1. Zr2I3Cl3 (space group Amm2): HSE06 calculated direct band gap 0.92 eV, calculated energy gap including spin-orbit interaction 0.80 eV, calculated smallest same-k valence-to-conduction gap with SOC 0.91 eV
2. YAgTeS (space group P2_1): r2SCAN+rVV10 V/N 25.3 Å^3/atom
3. CaLaNi6Pd2B2 (space group P6/mmm): r2SCAN perceptual lightness L* 78, colour parameter a* 2, CIE b* 3, CIELAB chroma 4
4. antiperovskite Co3SnC (space group Pm-3m): r2SCAN perceptual lightness L* 72, colour parameter a* -7, CIE b* 7, CIELAB chroma 10
5. PtAuZn4 (space group C2/m): r2SCAN mean Bader atomic volume of platinum 19.7 Å^3, mean Bader atomic volume of gold 20.1 Å^3, mean Bader atomic volume of zinc 12.0 Å^3
6. MgAu2Zn (space group P6_3/mmc): r2SCAN ħω_p (intraband, unscreened) 7.12 eV, lowest of the three principal unscreened plasma energies 6.07 eV, plasmonic figure of merit −ε′/ε″ at 633 nm 1.9, solar absorptance of an opaque sample 24 %, luminous transmittance of a 10 nm thick film 38 %, hyperbolic window width 0.00 eV
7. FeNi6Sn (space group P-6m2): r2SCAN total DOS at the Fermi energy calculated with SOC 0.82 per eV per atom
8. AuIn2 (space group C2/m): r2SCAN ε″ (interband, 3 eV) 10, ε″ (interband, 5 eV) 3.1
9. CrVO3 (space group R-3): r2SCAN+U energy offset ΔE to the next same-spin valence band 0.00 eV
10. Rb2BaOsO4 (space group I-4): r2SCAN absolute difference between majority- and minority-spin VBM energies 1.29 eV, fully spin-polarised energy range at the bottom of the conduction band 0.56 eV
11. Rb2SiCl6 (space group Fm-3m): HSE06 calculated direct band gap 4.43 eV, calculated energy gap including spin-orbit interaction 4.41 eV
12. AlSnP14 (space group Pnma): HSE06 calculated energy gap including spin-orbit interaction 0.00 eV